Computed values

- ScCs3As2 (Ibam, no. 72): r2SCAN+rVV10 electron effective mass along the a axis 0.45 m_e, effective mass of electrons along the crystallographic b axis 0.55 m_e, electron effective mass along the c axis 0.71 m_e
- AgYCaTe3 (Cmcm, no. 63): r2SCAN+rVV10 electron effective mass along the a axis 0.32 m_e, electron effective mass along the c axis 1.5 m_e, effective mass of electrons along the crystallographic b axis 1.6 m_e
- PbKAsF6 (P3, no. 143): r2SCAN+rVV10 in-plane electron effective mass m*_ab 1.5 m_e, electron effective mass along the c axis 0.92 m_e
- YbO(OH) (Pnma): DFT (r2SCAN) electron effective mass along the c axis 25 m_e, effective mass of electrons along the crystallographic b axis 29 m_e, electron effective mass along the a axis 30 m_e
- RbHoSnTe3 (P21/m): r2SCAN+rVV10 effective mass of electrons along the crystallographic b axis 0.14 m_e, electron effective mass m_e* at 4° from a 0.96 m_e, electron effective mass in a direction tilted 4 degrees from the perpendicular to the ab plane 5.8 m_e
- C16H15AgN4O3S (P-1, no. 2): r2SCAN+rVV10 electron effective mass along an axis tilted 6 degrees from [110] 1.1 m_e, electron effective mass m_e* at 25° from a 3.8 m_e, effective electron mass along c* 25 m_e
- RbYMo2O8 (P-3m1): DFT (r2SCAN) in-plane electron effective mass m*_ab 1.2 m_e, electron effective mass along the c axis 6.5 m_e
- GdCo2CmO6 (Pmc21): r2SCAN+U effective mass of electrons along the crystallographic b axis 0.91 m_e, electron effective mass along the c axis 1.1 m_e, electron effective mass along the a axis 2.0 m_e
- Y3CeLi4Se8 (R-3m, no. 166): DFT (r2SCAN) in-plane electron effective mass m*_ab 0.53 m_e, electron effective mass along the c axis 0.64 m_e
- PdHg2Cs3F9 (P-3m1, no. 164): DFT (r2SCAN) in-plane electron effective mass m*_ab 0.45 m_e, electron effective mass along the c axis 0.55 m_e
- K2Li4BiSb (Pmm2): r2SCAN+rVV10 effective mass of electrons along the crystallographic b axis 0.19 m_e, electron effective mass along the a axis 0.27 m_e, electron effective mass along the c axis 0.29 m_e
- C3H16F7N (P6_3, no. 173): r2SCAN+rVV10 in-plane electron effective mass m*_ab 0.77 m_e, electron effective mass along the c axis 0.87 m_e